HSE06 gives Co4LaB4(001) (P4_2/n) (7.5 Å film) a calculated band gap of 0.0 eV.
r2SCAN predicts that Ru2Y3Ge4(010) (C2/m) (8.6 Å film) has a work function of 3.9 eV.
HSE06 gives a Tl dopant on an Al site (Tl_{Al}) in Al4Ag8Y (C2/m) (1 in 8) a density of states within about 0.4 eV of the Fermi level of 0.286 states/eV per atom.
PBEsol predicts that PdRh4Ta5(110) (P4/mmm) (8.0 Å film) has a surface energy of 2.9 J/m2.
PBEsol predicts that NiMn3Se6 (R-3) has a formation energy of -0.4 eV/atom.
r2SCAN gives TaW2ReSe8 (Pmm2) (remark: doubtful: it includes the strain energy of another functional's geometry) a formation energy of -0.6 eV/atom.
HSE06+D3(BJ) gives a neutral Hf vacancy (site 1 of 3) in Hf3S2Se2Te2 (C2) (27-atom cell) (remark: doubtful: the cell, or its vacuum, may be too small for this result) a calculated widest gap near the Fermi level of 1.002 eV and a calculated gap between filled and empty levels of 0.000 eV.
BEEF-vdW predicts that CoTiGe(100) (Pnma) (12.3 Å film) has a work function of 3.2 eV.
mBEEF gives a neutral vacancy on the Nb sublattice (v_{Nb}) (site 1 of 2) in V2Nb3N5 (P-6m2) (40-atom cell) a density of states within about 0.4 eV of the Fermi level of 0.242 states/eV per atom.
rev-vdW-DF2 predicts that a neutral Se antisite on the Te site (Se_{Te}) (site 1 of 2) in ordered WSe1.5Te0.5 (P3m1) (36-atom cell, from the pure elements) has a formation energy of -0.9 eV.
r2SCAN+rVV10 gives Mn substituting for Ir (site 1 of 3) in MgSc6Ir5 (C2/m) (1 in 10) a substitution energy of 3.1 eV.
r2SCAN predicts that ordered Cs1.5K0.5ScInO4 (C2/m) has a calculated band gap of 3.0 eV.
r2SCAN gives AlCu2Zr5(100) (I4/mmm) (4.3 Å film) a mean distance to the nearest neighbour of 2.663 Å, a distance between the film's outermost nuclei of 2.511 Å and a shortest distance between two atoms of 2.546 Å.
LDA predicts that As substituting for S (site 4 of 4) in Ta2NbWS8 (Pmm2) (1 in 32) has a density of states within about 0.4 eV of the Fermi level of 0.572 states/eV per atom.
HSE06 gives a neutral vacancy on the C sublattice (V_{C}) in Sc2Y2CSb2 (I4/mmm) (35-atom cell) a density of states within about 0.4 eV of the Fermi level of 0.694 states/eV per atom.
r2SCAN+rVV10 predicts that a Cr dopant on a Cu site (Cr_{Cu}) (site 2 of 2) in kesterite ZnCu2GeTe4 (1 in 8) (remark: doubtful: the moment doesn't fit the electron count, so bands are partly filled on this k-mesh) has a net spin moment of the cell of 4.72 μB and a largest spin moment on one atom of 3.998 μB.